Calculated properties

With r²SCAN, we obtain for Y₄O₄Se₃ (Amm2, no. 38) a centre of the most intense infrared absorption band of 362 cm-1, a band strength A of the most intense IR absorption of 2412 km/mol, a total IR intensity of 8403 km/mol and a highest LO frequency of the IR-active modes of 553 cm-1.
Calculations on Mg₃CaSiN₄ (I4₁/a, no. 88) with r²SCAN yield a centre of the most intense infrared absorption band of 795 cm-1, a band strength A of the most intense IR absorption of 1013 km/mol, a total IR intensity of 8555 km/mol and a highest LO frequency of the IR-active modes of 905 cm-1.
Calculations on YKTe₂ (R3̄m, no. 166) with r2SCAN+rVV10 and r2SCAN yield a centre of the most intense infrared absorption band of 131 cm-1, a band strength A of the most intense IR absorption of 653 km/mol, a total IR intensity of 805 km/mol and a highest LO frequency of the IR-active modes of 197 cm-1.
With r2SCAN+U+rVV10 and HSE06, we obtain for ZnCr2F12 (P-1) a centre of the most intense infrared absorption band of 713 cm-1, a band strength A of the most intense IR absorption of 1071 km/mol, a total IR intensity of 5707 km/mol and a highest LO frequency of the IR-active modes of 807 cm-1.
With r2SCAN+U and HSE06, we obtain for Ni₂CaO₄ (P2/c, no. 13) a centre of the most intense infrared absorption band of 535 cm-1, a band strength A of the most intense IR absorption of 427 km/mol, a total IR intensity of 3547 km/mol and a highest LO frequency of the IR-active modes of 686 cm-1.
Calculations on BiAl2S4 (P4/nnc) with r²SCAN yield a centre of the most intense infrared absorption band of 416 cm-1, a band strength A of the most intense IR absorption of 1151 km/mol, a total IR intensity of 3729 km/mol and a highest LO frequency of the IR-active modes of 528 cm-1.
Calculations on POF (P2₁, no. 4) with r2SCAN+rVV10 and r2SCAN yield a centre of the most intense infrared absorption band of 751 cm-1, a band strength A of the most intense IR absorption of 673 km/mol, a total IR intensity of 1892 km/mol and a highest LO frequency of the IR-active modes of 1000 cm-1.
With r²SCAN, we obtain for double perovskite NbDySr₂O₆ a centre of the most intense infrared absorption band of 499 cm-1, a band strength A of the most intense IR absorption of 1318 km/mol, a total IR intensity of 12265 km/mol and a highest LO frequency of the IR-active modes of 703 cm-1.